Calculated properties

r2SCAN+rVV10 run on unsupported 8-cation-layer (101) slab cleaved from ferroelectric o-Hf0.5Zr0.5O2 (Pca21), polar axis c, Hf and Zr in alternate planes, with 1 × (3 O replaced by 2 N) on each face per 37 Å² cell, faces named by its polarization as cut (remark: not checked against measurements; the film left that phase as it relaxed, and what it became depends on the search; the bare film is only metastable) finished: oxygen-to-nitrogen exchange reaction energy of the bare film with NH3, evolving H2O, per 3 O replaced by 2 N (negative when favoured) = 4.206 eV